- BrLaS4Sc2 (space group P4/mmm), +4.5% shear strain between [001] and [100]: r2SCAN meta-GGA lowest optical phonon at the zone centre (negative if imaginary) 25.42 cm⁻¹
- chalcopyrite ZnSnAs2 (space group I-42d), at 3 GPa: revPBE lowest optical phonon at the zone centre (negative if imaginary) 47.71 cm⁻¹
- In3GaP4 (space group P-43m), -2% uniaxial strain along [110]: MACE-MPA-0+D3(BJ) (machine-learned potential) lowest optical phonon at the zone centre (negative if imaginary) 63.71 cm⁻¹
- B2 BrCs, +2.4% biaxial strain in the (110) plane, other dimensions held: PET-OMAD-S (machine-learned potential) lowest optical phonon at the zone centre (negative if imaginary) 51.61 cm⁻¹
- Ag2Se (space group Fm-3m), -1.2% biaxial strain in the (001) plane: PET-OMAD-S (machine-learned potential) lowest optical phonon at the zone centre (negative if imaginary) 69.36 cm⁻¹
- CuS (space group P42/mmc), at 20 GPa: PET-MAD-S 1.6 (machine-learned potential) lowest optical phonon at the zone centre (negative if imaginary) 113.1 cm⁻¹
- AgIn2LiTe4 (space group I-4): PET-OMat-S (machine-learned potential) lowest optical phonon at the zone centre (negative if imaginary) 31.80 cm⁻¹
- NiO6Pr2Ti (space group Fm-3m): PET-OMat-S (machine-learned potential) lowest optical phonon at the zone centre (negative if imaginary) -251.1 cm⁻¹
- GaO3Sc (space group Pm-3m): optB88-vdW lowest optical phonon at the zone centre (negative if imaginary) -285.3 cm⁻¹
- Pd3P2S8 (space group P-3m1), -0.5% biaxial strain in the (0001) plane: PBE+D3(BJ) lowest optical phonon at the zone centre (negative if imaginary) 79.03 cm⁻¹, mean electronic relative permittivity 7.296, long-wavelength refractive index (mean over directions) 2.701
- CuI (space group P4/nmm): DFT-LDA lowest optical phonon at the zone centre (negative if imaginary) 48.29 cm⁻¹
- Cd3Se2Te2Zn (space group P3m1): AM05 lowest optical phonon at the zone centre (negative if imaginary) 23.32 cm⁻¹
- AsGa2P (space group P3m1): DFT (PBE) lowest optical phonon at the zone centre (negative if imaginary) 53.49 cm⁻¹
- Cl4CuNa3 (space group P-43m), on the lattice of Na3CuBr4: DFT (PBE) lowest optical phonon at the zone centre (negative if imaginary) 37.51 cm⁻¹, mean electronic relative permittivity 2.385
- AgAl2Cu (space group P2/m), +2.4% biaxial strain in the (001) plane: PET-OMAD-S (machine-learned potential) lowest optical phonon at the zone centre (negative if imaginary) 78.46 cm⁻¹
- Al2Ga3N5 (space group I-4m2): DFT (PBE) lowest optical phonon at the zone centre (negative if imaginary) 134.9 cm⁻¹, mean electronic relative permittivity 5.403, long-wavelength refractive index (mean over directions) 2.324, birefringence (extraordinary less ordinary index) -0.010
- AlC3Ta2 (space group Cmcm): PET-OMat-S (machine-learned potential) lowest optical phonon at the zone centre (negative if imaginary) 110.4 cm⁻¹
- Li2Mg (space group Fd-3m), +2% biaxial strain in the (001) plane: DFT (PBEsol) (remark: doubtful) lowest optical phonon at the zone centre (negative if imaginary) -38.61 cm⁻¹
- NbO6Pb2Sn (space group P4/mmm): SevenNet-0 (machine-learned potential) lowest optical phonon at the zone centre (negative if imaginary) -100.2 cm⁻¹
- Si3Sn (space group P3m1), on the lattice of GeSi3: PET-OMAD-S (machine-learned potential) lowest optical phonon at the zone centre (negative if imaginary) 11.03 cm⁻¹
- Si2W (space group P6/mmm): DFT-LDA lowest optical phonon at the zone centre (negative if imaginary) -128.8 cm⁻¹
- IrO2 (space group P42/mnm): PET-OMat-S (machine-learned potential) lowest optical phonon at the zone centre (negative if imaginary) 166.5 cm⁻¹
- D03 AlFe3: PW91 lowest optical phonon at the zone centre (negative if imaginary) 205.2 cm⁻¹
- ε-CoSi, +1% biaxial strain in the (001) plane: AM05 lowest optical phonon at the zone centre (negative if imaginary) 205.9 cm⁻¹
- wurtzite MgSe (space group P63mc): DFT (PBE) lowest optical phonon at the zone centre (negative if imaginary) 57.32 cm⁻¹, mean electronic relative permittivity 4.635; vs lab value: MgSe (rock-salt, Fm-3m): electronic permittivity = 5.95
- B2 LaZn, -3% biaxial strain in the (111) plane, other dimensions held: DFT-LDA lowest optical phonon at the zone centre (negative if imaginary) 120.7 cm⁻¹
- sulvanite-type Cu3Se4Ta, +2.4% uniaxial strain along [111], other dimensions held: DFT (PBEsol) lowest optical phonon at the zone centre (negative if imaginary) 75.15 cm⁻¹, mean electronic relative permittivity 7.305, long-wavelength refractive index (mean over directions) 2.703, birefringence (extraordinary less ordinary index) 0.020
- hexagonal WC (space group P-6m2): MACE-MPA-0 (machine-learned potential) lowest optical phonon at the zone centre (negative if imaginary) 579.0 cm⁻¹
- GeSi7 (space group P-43m), -0.75% biaxial strain in the (001) plane: Tersoff (force field) lowest optical phonon at the zone centre (negative if imaginary) 200.9 cm⁻¹
- δ-H2Ti: MACE-MPA-0 (machine-learned potential) lowest optical phonon at the zone centre (negative if imaginary) 1049 cm⁻¹
- O8ReSb2Ta (space group I-4): SevenNet-l3i5 (machine-learned potential) lowest optical phonon at the zone centre (negative if imaginary) -101.0 cm⁻¹
- GeSi5 (space group Imm2), +3% uniaxial strain along [001], other dimensions held: Tersoff (force field) lowest optical phonon at the zone centre (negative if imaginary) 170.1 cm⁻¹